Computed values

AlAs (F-43m) with Ge on 6.25% of the As sites (1.4×10²¹ cm⁻³) (periodic array of neutral dopants, at the undoped r2SCAN lattice, no spin-orbit coupling) was studied in r2SCAN meta-GGA (remark: not checked against measurements), where its free holes per dopant equals 1.
bulk GaSb (F-43m) in which Si substitutes for 6.25% of the Sb (N_Si = 1.1×10²¹ cm⁻³) (ordered neutral dopants, r2SCAN+rVV10 lattice parameters of the pristine host, spin-orbit coupling neglected) was studied in HSE06 on r2SCAN geometries (remark: not checked against measurements), where its free holes per dopant equals 1 and its calculated host Eg without dopants equals 0.838 eV.
crystalline Si3Ge (P-4m2) with 1.9×10²⁰ cm⁻³ of Ga impurities at 0.521% Si-site occupancy (ordered alloy host, neutral periodic dopants, site surrounded by 2 Si and 2 Ge, undoped r2SCAN lattice kept, Wyckoff site symmetry mm2, no SOC) was studied in LAK on r2SCAN geometries (remark: not checked against measurements; another form is close in energy, and other methods may prefer it), where its free holes per dopant equals 1.
Within LAK on r2SCAN geometries, crystalline GaAlAs2 (P-4m2) with 6.8×10²⁰ cm⁻³ of Zn impurities at 6.25% Ga-site occupancy (ordered alloy, neutral dopants in a periodic supercell, undoped r2SCAN lattice parameters, without SOC) (remark: not checked against measurements) is found to have a free holes per dopant of 1.
bulk GaP (F-43m) in which Mg substitutes for 6.25% of the Ga (N_Mg = 1.5×10²¹ cm⁻³) (periodically doped with neutral impurities, r2SCAN cell parameters from before doping, excluding SOC) was studied in HSE06 on r2SCAN geometries (remark: not checked against measurements), where its free holes per dopant equals 1 and its calculated host Eg without dopants equals 2.263 eV.
2H-stacked MoSe2 (P63/mmc) in which vanadium substitutes for 4.17% of the molybdenum atoms (impurity density 6.7×10²⁰ cm⁻³) (layered bulk, neutral dopants in a periodic supercell, undoped r2SCAN+rVV10 lattice parameters, without SOC) was studied in LAK on r2SCAN+rVV10 geometries (remark: not checked against measurements), where its free holes per dopant equals 1.
Within LAK on r2SCAN geometries, bulk BAs (F-43m) in which Si substitutes for 6.25% of the As (N_Si = 2.3×10²¹ cm⁻³) (periodically doped with neutral impurities, r2SCAN cell parameters from before doping, excluding SOC) (remark: not checked against measurements) is found to have a free holes per dopant of 1.
Be-doped SiGe (F-43m, 3.7×10²⁰ cm⁻³, 1.56% of Si sites substituted) (ordered alloy, neutral dopants in a periodic supercell, undoped r2SCAN lattice parameters, without SOC) was studied in r2SCAN meta-GGA (remark: not checked against measurements), where its free holes per dopant equals 2.
Within TASK on r2SCAN geometries, Na-doped CdTe (F-43m, 4.5×10²⁰ cm⁻³, 3.12% of Cd sites substituted) (ordered neutral dopants, r2SCAN+rVV10 lattice parameters of the pristine host, spin-orbit coupling neglected) (remark: not checked against measurements) is found to have a free holes per dopant of 1.